We ran ωB97M-V//r2SCAN+rVV10 on XeF2 adsorbed on bare monoclinic HfO2(-111) (coverage 0.76 per nm², intact) (remark: not checked against measurements; at best metastable, as a reacted form is lower in r2SCAN+rVV10) and found that its energy of adsorption, negative when adsorption is favorable is -1.04 eV.
We ran rev-vdW-DF2//r2SCAN+rVV10 on C2H6 adsorbate on Si–CH3-functionalized α-cristobalite SiO2(101) (Si–CH3: 4.9 nm⁻²) (undissociated, 0.61 molecules/nm²) (remark: not checked against measurements) and found that its energy of adsorption, negative when adsorption is favorable is -0.19 eV.
We ran r2SCAN+rVV10 on Ge(OEt)4 adsorbed on bare Cu(111) (undissociated, 0.67 molecules/nm²) (remark: this method missed its lab check; at best metastable, as a reacted form is lower in r2SCAN+rVV10) and found that its energy of adsorption, negative when adsorption is favorable is -1.46 eV.
When MoOCl4 adsorbed on bare α-MoO3(010) (coverage 0.77 per nm², intact) is calculated with ωB97M-V//r2SCAN+rVV10 (remark: not checked against measurements), the energy of adsorption, negative when adsorption is favorable is -0.74 eV.
When HNMe2 adsorbed on GaN(0001), with NH2 on three in four of the top Ga atoms and NH3 on the rest (undissociated, 0.95 molecules/nm²) is calculated with HSE06-D3//r2SCAN+rVV10 (remark: not checked against measurements; the slab has an unscreened polarization field), the energy of adsorption, negative when adsorption is favorable is -0.47 eV.
When IF5 adsorbed on hydroxylated α-Al2O3(0001), with 15.3 bridging OH per nm² (coverage 0.73 per nm², intact) is calculated with rev-vdW-DF2//r2SCAN+rVV10 (remark: not checked against measurements), the energy of adsorption, negative when adsorption is favorable is -1.34 eV.
When SiH2Cl2 adsorbed on bare rutile-phase TiO2(110) (undissociated, 0.87 molecules/nm²) is calculated with r2SCAN+rVV10 (remark: not checked against measurements; depends on the slab's thickness; at best metastable, as a reacted form is lower in r2SCAN+rVV10), the energy of adsorption, negative when adsorption is favorable is -0.83 eV.
We ran ωB97M-V//r2SCAN+rVV10 on AlMeCl2 adsorbed on bare Si(100), with buckled dimers (p(2×2)) (coverage 0.85 per nm², intact) (remark: the same calculation in r2SCAN+rVV10 missed its lab check; counts from the monomer, though the vapour can be largely dimers; at best metastable, as a reacted form is lower in r2SCAN+rVV10) and found that its energy of adsorption, negative when adsorption is favorable is -2.32 eV.
When atomic N adsorbed on Ru(0001), with a quarter layer of O in hcp hollows (2×2) (adsorbate density 0.99 nm^-2) is calculated with r2SCAN+rVV10 (remark: not checked against measurements), the energy of adsorption, negative when adsorption is favorable is -5.31 eV and the E_ads (vs. ½ N2) is -0.52 eV.
We ran r2SCAN+rVV10 on (benzene)(1,3-cyclohexadiene)ruthenium adsorbed on TiN(111), with a full layer of O in the places of the next N (coverage 1.08 per nm², intact) (remark: not checked against measurements; an idealized termination; a bond of the surface opens) and found that its energy of adsorption, negative when adsorption is favorable is -0.84 eV.
When c-[CH2CH2CH2CHCH] adsorbed on Al3Ta(110) with Al termination is calculated with RPBE//rev-vdW-DF2 (remark: the same calculation in rev-vdW-DF2 missed its lab check), the Ead (negative = bound) is 0.24 eV and the formation energy referenced to gas-phase CH4 and H2 is 5.61 eV.
We ran optB88-vdW//rev-vdW-DF2 on the CH2CH2CH2CHCH ring adsorbed on the silicon-terminated (210) face of HfSi (axes ordered b < c < a) (remark: the same calculation in rev-vdW-DF2 missed its lab check) and found that its Ead (negative = bound) is -1.01 eV and its formation energy referenced to gas-phase CH4 and H2 is 3.79 eV.
We ran rev-vdW-DF2//r2SCAN+rVV10 on atomic F adsorbed on hydroxylated tetragonal SrTiO3(001), SrO-ended, with 3.3 OH that bridge two Sr and 3.3 lattice OH per nm² (coverage 0.83 per nm²) (remark: not checked against measurements; the real surface's reconstruction is left out; the surface is metastable, as it has a lower form; a bond of the surface opens) and found that its energy of adsorption, negative when adsorption is favorable is -3.21 eV and its E_ads (vs. ½ F2) is -2.04 eV.
We ran HSE06-D3//r2SCAN+rVV10 on HfCp(NMe2)3 adsorbed on fluorinated wurtzite ZnO(10-10), with 11.9 F per nm² (undissociated, 0.50 molecules/nm²) (remark: not checked against measurements; the surface is metastable, as it has a lower form; a bond of the surface opens) and found that its energy of adsorption, negative when adsorption is favorable is -2.41 eV.
We ran rev-vdW-DF2//r2SCAN+rVV10 on H2O adsorbed at the bare (001) face of monoclinic ZrO2 (undissociated, 0.93 molecules/nm²) (remark: the surface is metastable, as it has a lower form; at best metastable, as a reacted form is lower in r2SCAN+rVV10) and found that its energy of adsorption, negative when adsorption is favorable is -1.34 eV.
We ran optB88-vdW//rev-vdW-DF2 on cyclo[CH2CH2CH2CH2CH2CH2CHCH] adsorbed on Rh(111) (remark: the same calculation in rev-vdW-DF2 missed its lab check) and found that its Ead (negative = bound) is -1.72 eV and its formation energy referenced to gas-phase CH4 and H2 is 5.11 eV.